Computed values

Task: estimate the ωB97M(2)//PBE0-D3(BJ) result for the gas-phase reaction Ru(CH3)Cp(CO)2 → RuCp(CO)2 + CH3 (remark: not checked against measurements).
Answer: reaction enthalpy Δ_rH at T = 298 K 246.1 kJ/mol

Task: estimate the harmonic transition-state theory on r2SCAN+rVV10//rev-vdW-DF2 result for the reaction Mo(CH2CHCH2)Cp(CO)2* + O* → Mo(cyclo[CCHCHCHCH])(CH2CHCH2)(CO)2* + OH* on Mo(111) (remark: the same calculation in rev-vdW-DF2 missed its lab check on barriers).
Answer: log₁₀(k_−1/s⁻¹), reverse step, per site with θ = 1 for each reacting adsorbate, T = 300 °C 4.3

Task: estimate the HSE06-D3//r2SCAN+rVV10 result for SiH₄ on the wurtzite ZnO (10-10) surface, bare (molecular adsorption, coverage 0.75 nm⁻²) (remark: not checked against measurements; at best metastable, as a reacted form is lower in r2SCAN+rVV10).
Answer: E_ad (negative values indicate attraction to the surface) -0.56 eV

Task: estimate the r2SCAN ΔSCF on r2SCAN+rVV10 geometries result for a surface C atom (bonded to 3 H; 1.3 Å below the adsorbate-free surface's top heavy atom) beside reacted atomic Cl (bonded to the surface, from which CH3 came loose) on amorphous SiO2 with 4.1 Si-CH3 per nm² (coverage 0.69 per nm²) (remark: its lab check passed, but had no case like this; one small patch, and a learned potential made the glass; other products may be lower; about the mean of a spin-split line).
Answer: binding energy E_b of the carbon 1s level with respect to the vacuum level of the surface without adsorbates (calibrated to one measured line) 290.35 eV

Q: What does ωB97M-V//ωB97X-D3(BJ) give for the gas-phase dissociative ionization e⁻ + SnMe3(CF3) → SnMe2(CF3) + CH3⁺ + 2 e⁻ (remark: not checked against measurements)?
A: The thermodynamic threshold energy at 0 K is 12.75 eV.

Task: estimate the ωB97M-V//ωB97X-D3(BJ) result for gaseous GaF2(NHMe2) (name: (dimethylamine)difluorogallium) (remark: not checked against measurements).
Answer: AEA (anion consists of loosely bound fragments) 2.15 eV

Task: estimate the r2SCAN ΔSCF on r2SCAN+rVV10 geometries result for an N atom (bonded to 2 H, and to Ti of the surface) of intact adsorbed NH2 on TiN(111), with a full layer of O in the places of the next N, and H on one O in three (coverage 1.08 per nm²) (remark: not checked against measurements; an idealized termination; at best metastable, as a reacted form is lower; a bond of the surface opens; the hole is probably overscreened in this small cell).
Answer: nitrogen 1s core-electron binding energy shift (ΔCEBE) from N bonded to 3 H in gaseous NH₃, after addition of the work function of the surface without adsorbate -3.11 eV and final-state (FS) term of the N 1s CLS (ref. N bound to 3 H in NH₃ gas, adsorbate-free surface WF added) -3.66 eV

Task: estimate the RPBE//r2SCAN+rVV10 result for the reaction Ru(EtCp)2 → C14H17Ru* + H* (by C-H scission, with the H going to the surface's O; Ru(EtCp)2 = bis(ethylcyclopentadienyl)ruthenium) on 0.25 ML O(hcp)/Ru(0001) in the (2×2) phase (slab cell with a surface area of 1.01 nm²) (remark: r2SCAN+rVV10 missed its lab check on barriers; a higher saddle may lie on the way; crowded by its periodic images; the saddle covers only part of the step).
Answer: activation barrier from the adsorbed state 0.86 eV